Calculated properties

crystal, system, functional, remark, nuclear quadrupole coupling constant C_Q of ¹⁷O [MHz], η_Q
InGaZnO4 in a low-density amorphous state at 5.53 g/cm³, "O atom (bonded to 1 In, 1 Ga and 1 Zn; 1.62 Å from the defect) at interstitial H (charge +1; as a hydroxyl; nearest metals Zn at 2.5 Å, In at 2.6 Å, In at 2.6 Å, In at 2.7 Å and Ga at 2.9 Å)", r²SCAN, such values missed their lab check; a learned potential made the glass, 4.75, 0.47